Calculated properties

With r2SCAN, we obtain for RbNaGe₂I₆ (R3, no. 146) a magnetic moment of 0.00 μB/atom.
Calculations on 1T-NbTe₂ with vdW-DF3-opt2 yield a magnetic moment of 0.00 μB/atom.
With r2SCAN, we obtain for Pt2InSb (Pbcm) a magnetic moment of 0.00 μB/atom.
With r2SCAN, we obtain for LiCdGa (Cmcm) a magnetic moment of 0.00 μB/atom.